DFT results

Formula; Symmetry; System; Functional; Drude plasma energy at the r2SCAN level, with any correction for the spin-orbit interaction [eV]
Pt3TeSe2; P-3m1; spin-orbit: if heavy; the bands' velocities (r²SCAN, with PBEsol's spin-orbit correction); 4.66
TiSiTe; P4/nmm; spin-orbit: if heavy; the bands' velocities (r²SCAN, with PBEsol's spin-orbit correction); 2.94
Y4Sb3Te5; P-4m2; spin-orbit: if heavy; the bands' velocities (r²SCAN, with PBEsol's spin-orbit correction); 4.66
Ta3Ru; Fm-3m; spin-orbit: if heavy; the bands' velocities (r²SCAN, with PBEsol's spin-orbit correction); 5.41
Zn2Pt3Ba; Cmmm; -; the bands' velocities (r²SCAN, with PBEsol's spin-orbit correction); 3.20
PdRhW; Imm2; spin-orbit: if heavy; the bands' velocities (r²SCAN, with PBEsol's spin-orbit correction); 6.21
ZrMgSb; P4/nmm; spin-orbit: if heavy; the bands' velocities (r²SCAN, with PBEsol's spin-orbit correction); 2.96
Be2PtPd; Fm-3m; spin-orbit: if heavy; the bands' velocities (r²SCAN, with PBEsol's spin-orbit correction); 6.69